TiPdS2 [P-6m2] | GGA-PBEsol | V/N: 17.1 A^3/atom
Cs3RbAs4H4 [P1], at 1 GPa | HSE06 hybrid DFT | V/N: 27.0 A^3/atom